{"compound": "SiBr2I2 adsorbed on the Si-terminated HfSi(210) surface (b < c < a)", "method": "RPBE//rev-vdW-DF2", "remark": "the same calculation in rev-vdW-DF2 missed its lab check; an adsorbate has partly split; some starts fell apart, so it may be short-lived", "surface binding energy of the adsorbate, Eb (negative if bound) [eV]": -1.27, "formation energy ΔEf with respect to gaseous HBr, SiH4, HI and H2 [eV]": -3.74}
{"compound": "tetragonal In (indium)", "space_group": "I4/mmm, no. 139", "method": "RPBE", "unit-cell edge length a [Å]": 3.403, "c [Å]": 4.973, "experimental value": "a = 4.598 Å (tetragonal, 298 K, face-centred cell)"}